In2GaAl3P6 [P3m1], Si substituting for In (site 1 of 2), 1 in 6 by r2SCAN → lattice constant a 3.939 Å, lattice constant c 19.40 Å, avg. dopant–NN distance (4 neighbors) 2.269 Å, relative change in volume per atom -1.638 %
monoclinic NbW2Mo2S10 [Cm, monoclinic], nanosheet, 2-layer by HSE06+D3(BJ) → work function φ 6.10 eV
GeCu2O4 [C2/c], Pb substituting for Ge, 1 in 4 by PBEsol (remark: doubtful: it relaxed to a cell whose proportions differ from the given one's by over 8%) → substitution energy 2.52 eV
Ti2Nb, film, in (001) orientation,, t ≈ 13 Å, outermost Ti atoms replaced with Zr by HSE06 → DOS near E_F (about ±0.2 eV) 1.251 states/eV per atom
monoclinic WMoS2Te2 [Pm, monoclinic] by r2SCAN+rVV10 → avg. interlayer spacing 6.848 Å
tetragonal Ti2Nb2CN3 [P4/mmm, tetragonal], neutral Nb on the Ti site (Nb_Ti) (next to 6 N), 32-site supercell by mBEEF → DOS near E_F (about ±0.4 eV) 0.431 states/eV per atom
SrMgAgSn2 [I-4m2], (100) surface, 11.5 Å film by HSE06 → DOS near E_F (about ±0.2 eV) 0.261 states/eV per atom
triclinic Ag3AuCd2O8 [P-1, triclinic] by PBEsol → volume per atom 12.4 Å3/atom